Calculated properties

Crystal, Space group, Theory, Result
Ce4Rh4Si3, C2/c, r²SCAN, energy of formation -0.99 eV per atom
NaMoO3F, P21/m, r²SCAN, hole mass (at 5° from a) 4.9 m_e; hole mass (along b) 9.6 m_e; hole mass (at 5° from the normal to the ab plane) 17 m_e
Y2Ti2GeSi, P4mm, r²SCAN, elastic constant (C11) 151 GPa; elastic constant (C12) 81.8 GPa; elastic constant (C13) 46.7 GPa; elastic constant (C33) 179 GPa; elastic constant (C44) 64.5 GPa; elastic constant (C66) 95.2 GPa
Ni4Pd4Pt, I4/mmm, r²SCAN, states at Fermi level with spin-orbit coupling 1.19 per eV per atom
FeCo3P4, Pm, r²SCAN, states at the Fermi level 0.34 per eV per atom
Cs3Bi2ScS6, C2/m, r2SCAN+rVV10, hole mass (at 2° from a) 0.60 m_e; hole mass (along b) 0.65 m_e; hole mass (at 2° from the normal to the ab plane) 4.8 m_e
KSnAsS5, Pbam, r2SCAN+rVV10, electron mass (along c) 1.2 m_e; electron mass (along a) 2.2 m_e; electron mass (along b) 5.3 m_e
La3Rh4In2, C2/m, r²SCAN, "electrons per atom (filled shells, In 5s) 1.1; band centre from the Fermi level (filled shells, In 5s) -6.15 eV; electrons per atom (filled shells, In 5p) 1.9; band centre from the Fermi level (filled shells, In 5p) -2.55 eV"